According to r²SCAN+rVV10, a C atom (in C6H21HfN3O4Ta; bonded to 3 H and N; one of 6 alike) of the adsorbed product of the step Ta-O-H* + Hf(NMe2)4 → Ta-O-Hf(NMe2)3* + HNMe2 (earlier: TaCl5 binds at O-H and loses Cl as HCl, then H2O replaces the grafted group's Cl with OH, releasing HCl (four times)) on α-cristobalite SiO2(101) with 4.9 single silanols per nm² (coverage 0.61 per nm²) (remark: the product may have lower forms) has a bond length C-H of 1.10 Å, a bond length C-N of 1.45 Å and a height above the adsorbate-free surface's top heavy atom of 1.1 Å. At the r²SCAN+rVV10 level, a C atom (in CH3; bonded to 3 H, and to Ga of the surface) of reacted InMe3 (split into CH3In (on Ga and N), CH3 (on N) and CH3 (on Ga)) on clean GaN(10-10) slab (coverage 1.01 × 10¹⁴ cm⁻²) (remark: other products may be lower) shows a bond length C-H of 1.09 Å, a bond length C-Ga (to the surface) of 1.98 Å and a height above the adsorbate-free surface's top heavy atom of 2.0 Å. At the r²SCAN+rVV10 level, a C atom (bonded to H and 2 C, and to O of the surface) of intact adsorbed aniline on Ir(111), with a quarter layer of O in fcc hollows (2×2) (coverage 0.98 per nm²) (remark: a bond of the surface opens) shows a bond length C-H of 1.11 Å, a shortest bond length C-C of 1.51 Å, a longest bond length C-C of 1.52 Å, a bond length C-O (to the surface) of 1.39 Å and a height above the adsorbate-free surface's top heavy atom of 1.4 Å. At the r²SCAN+rVV10 level, a C atom (in C6H15InN; bonded to 2 H, C and In) of reacted (3-dimethylaminopropyl)dimethylindium (split into C6H15InN (on Cu) and CH3 (on Cu)) on adsorbate-free Cu(111) (coverage 1.14 × 10¹⁴ cm⁻²) (remark: other products may be lower) shows a bond length C-H of 1.10 Å, a bond length C-C of 1.52 Å, a bond length C-In of 2.23 Å and a height above the adsorbate-free surface's top heavy atom of 3.6 Å. According to r²SCAN+rVV10, a C atom (bonded to H and 2 C, and to Mo of the surface; one of 2 alike) of intact adsorbed RuCp2 on adsorbate-free Mo(110) (coverage 0.89 × 10¹⁴ cm⁻²) (remark: partly dissociated, with a bond stretched by over 18%) has a bond length C-H of 1.09 Å, a shortest bond length C-C of 1.41 Å, a longest bond length C-C of 1.48 Å, a bond length C-Mo (to the surface) of 2.30 Å and a height above the adsorbate-free surface's top heavy atom of 2.4 Å. At the r²SCAN+rVV10 level, a C atom (in CH3; bonded to 3 H, and to Si of the surface) of reacted AlMe3 (split into C2H6AlCl (with Cl from the slab, with no bond to the surface) and CH3 (on Si)) on Si(111):Cl with a single Cl on every topmost Si atom (coverage 0.87 × 10¹⁴ cm⁻²) (remark: other products may be lower) shows a bond length C-H of 1.09 Å, a bond length C-Si (to the surface) of 1.89 Å and a height above the adsorbate-free surface's top heavy atom of -0.1 Å. At the r²SCAN+rVV10 level, a C atom (in C4H10AlO; bonded to H, O and 2 C) of reacted AlMe2(OiPr) (split into C4H10AlO (on Ru) and CH3 (on Ru)) on bare Ru(0001) (coverage 0.99 per nm²) (remark: other products may be lower) shows a bond length C-H of 1.11 Å, a bond length C-O of 1.43 Å, a bond length C-C of 1.51 Å and a height above the adsorbate-free surface's top heavy atom of 3.0 Å. At the r²SCAN+rVV10 level, a C atom (in C2H5S; bonded to 2 H, C and S) of the adsorbed product of the step OH* + EtSH → SEt* + H2O on hydroxylated bixbyite Y2O3(111) surface with 3.1 bridging OH groups per nm² (coverage 0.52 × 10¹⁴ cm⁻²) (remark: the product may have lower forms) shows a bond length C-H of 1.09 Å, a bond length C-C of 1.52 Å, a bond length C-S of 1.83 Å and a height above the adsorbate-free surface's top heavy atom of 2.3 Å. At the r²SCAN+rVV10 level, a C atom (bonded to 3 H and O) of intact adsorbed MeOH on clean RuAl(110) slab (coverage 1.00 × 10¹⁴ cm⁻²) shows a bond length C-H of 1.09 Å, a bond length C-O of 1.44 Å and a height above the adsorbate-free surface's top heavy atom of 3.2 Å. At the r²SCAN+rVV10 level, a C atom (in C2H4O; bonded to H, O and C, and to N of the surface) of reacted MeCHO (inserted into a surface Si-N bond) on amorphous Si3N4 with 4.3 NH2 and 4.3 NH per nm² (coverage 0.86 per nm²) (remark: one small patch, and a learned potential made the glass; the surface is metastable, as it has a lower form; other products may be lower) shows a bond length C-H of 1.10 Å, a bond length C-O of 1.44 Å, a bond length C-C of 1.51 Å, a bond length C-N (to the surface) of 1.43 Å and a height above the adsorbate-free surface's top heavy atom of 0.3 Å. According to r²SCAN+rVV10, a C atom (bonded to 2 H and 2 C; one of 2 alike) of intact adsorbed trimethyl(pyrrolidino)silane on hydroxylated (-111) face of monoclinic-phase HfO2 bearing 2.3 terminal and 2.3 bridging OH groups per square nanometer (coverage 0.76 × 10¹⁴ cm⁻²) has a bond length C-H of 1.09 Å, a bond length C-C of 1.53 Å and a height above the adsorbate-free surface's top heavy atom of 1.8 Å. According to r²SCAN+rVV10, a C atom (in a molecule with no bond to the surface; bonded to 3 H and Si; C-Si 1.86 Å; one of 2 alike) of intact adsorbed SiMe3Cl on amorphous Al2O3 surface at a coverage of 7.2 OH per nm² (coverage 0.90 × 10¹⁴ cm⁻²) (remark: one small patch, and a learned potential made the glass; the surface is metastable, as it has a lower form; at best metastable, as a reacted form is lower) has a bond length C-H of 1.09 Å and a height above the adsorbate-free surface's top heavy atom of 0.6 Å. According to r²SCAN+rVV10, a C atom (in C9H24HfN3; bonded to 3 H and C; one of 3 alike) of the adsorbed product of the step O-H* + Hf(NEtMe)4 → O-Hf(NEtMe)3* + HNEtMe on hydroxylated bixbyite In2O3(111), with 3.4 bridging OH per nm² (coverage 0.56 per nm²) (remark: the product may have lower forms) has a bond length C-H of 1.09 Å, a bond length C-C of 1.52 Å and a height above the adsorbate-free surface's top heavy atom of 2.0 Å. According to r²SCAN+rVV10, a C atom (in C2H5S; bonded to 2 H, C and S) of reacted EtSH (split into C2H5S (on Rh) and H (on Rh)) on adsorbate-free Rh(111) (coverage 1.01 × 10¹⁴ cm⁻²) (remark: other products may be lower) has a bond length C-H of 1.09 Å, a bond length C-C of 1.51 Å, a bond length C-S of 1.84 Å and a height above the adsorbate-free surface's top heavy atom of 3.4 Å. At the r²SCAN+rVV10 level, a C atom (in C5H5Ru; bonded to H, 2 C and Ru; one of 5 alike) of the adsorbed product of the step RuCp2 → Ru(C5H5)* + C5H5* on bare TiN(100) (coverage 0.86 per nm²) (remark: the product may have lower forms) shows a bond length C-H of 1.08 Å, a shortest bond length C-C of 1.42 Å, a longest bond length C-C of 1.43 Å, a bond length C-Ru of 2.25 Å and a height above the adsorbate-free surface's top heavy atom of 3.6 Å. At the r²SCAN+rVV10 level, a C atom (bonded to 2 H, C and Sn; one of 4 alike) of gaseous tetraethyltin (SnEt4) (isolated molecule) shows a bond length C-H of 1.09 Å, a bond length C-C of 1.53 Å and a bond length C-Sn of 2.17 Å. According to r²SCAN+rVV10, a C atom (bonded to H, N and 2 C; C-N 1.47 Å, C-C 1.52 Å) of gaseous 1,3-diisopropyltriazene (Htriaz) (isolated, in vacuum) has a bond length C-H of 1.10 Å. At the r²SCAN+rVV10 level, a C atom (bonded to H and 2 C, and to Ta of the surface; C-C 1.49 Å, C-surface Ta 2.32 Å) of intact adsorbed pyridine on bare cubic TaN(100), distorted (coverage 0.65 per nm²) (remark: the thin slab distorts; the surface is metastable, as it has a lower form) shows a bond length C-H of 1.09 Å and a height above the adsorbate-free surface's top heavy atom of 1.6 Å. At the r²SCAN+rVV10 level, a C atom (in C2H5S; bonded to 3 H and C) of the adsorbed product of the step EtSH → SEt* + H* (EtSH dissociates at a bond to H) on bare Co(0001) (coverage 1.19 per nm²) (remark: the product may have lower forms) shows a bond length C-H of 1.09 Å, a bond length C-C of 1.51 Å and a height above the adsorbate-free surface's top heavy atom of 3.5 Å. According to r²SCAN+rVV10, a C atom (in C8H13Pt; bonded to H, 2 C and Pt) of reacted Pt(MeCp)Me3 (split into C8H13Pt (on W) and CH3 (on W)) on adsorbate-free W(110) (coverage 0.88 × 10¹⁴ cm⁻²) (remark: other products may be lower) has a bond length C-H of 1.08 Å, a shortest bond length C-C of 1.39 Å, a longest bond length C-C of 1.46 Å, a bond length C-Pt of 2.28 Å and a height above the adsorbate-free surface's top heavy atom of 3.7 Å.